Calculated properties

Task: estimate the PBE result for GaAl2PAs2 (space group I-4m2).
Answer: computed direct band gap 1.302 eV

Task: estimate the LDA result for PtPdNi2SiGe3 (space group Pm) (remark: doubtful: it includes the strain energy of another functional's geometry).
Answer: formation energy referenced to the Pm phases of PtPdNi2Si4 and PtPdNi2Ge4 11.31 meV/atom

Q: What does r2SCAN+rVV10 give for a two-dimensional crystal of Mo3Se2S4?
A: The ionization potential is 5.94 eV.

Task: estimate the rev-vdW-DF2 result for a two-dimensional crystal of SnPt2Se6 (space group C2/m) (layer number N = 1).
Answer: conduction band minimum below the vacuum level 4.51 eV

Experimentally, GaP (F-43m) has a surface energy of 1.5 J/m² (single crystal, (110) face, indentation bend fracture).
Task: estimate the SevenNet-l3i5+D3(BJ) (machine-learned potential) result for the wurtzite GaP (10-10) surface (9.9-Å-thick slab).
Answer: surface energy 0.88 J/m²

Q: What does WC give for a two-dimensional crystal of Al2TeS (remark: doubtful)?
A: The conduction band minimum below the vacuum level is 3.87 eV.

Q: What does PBEsol give for the ullmannite-type PdSbS (001) surface (12.5-Å-thick slab) (remark: doubtful: it includes the strain energy of another functional's geometry)?
A: The surface energy is 0.67 J/m².

Task: estimate the PBE result for the BeZn2S2Se (010) surface (space group Imm2) (16.7-Å-thick slab) (remark: doubtful: it includes the strain energy of another functional's geometry).
Answer: surface energy 0.55 J/m²

Task: estimate the PBE result for Ga2Al2As3Sb (space group R3m).
Answer: bulk modulus 58 GPa

In the lab, bulk ZnSe0.5Te0.5 (alloy, F-43m) shows a band gap of 2.12 eV.
Q: What does PBEsol give for the (100) surface of Zn2SeTe (space group Pmn21) (4.1 Å film)?
A: The computed direct band gap is 2.744 eV.

Q: What does RPBE give for the orthorhombic ZnSiN2 (100) surface (space group Pna21) (7.9-Å-thick slab) (remark: doubtful: it includes the strain energy of another functional's geometry)?
A: The surface energy is 1.74 J/m².

Task: estimate the r²SCAN result for NbSiC2 (space group P3m1).
Answer: density of states within about 0.4 eV of the Fermi energy 0.253 states/eV per atom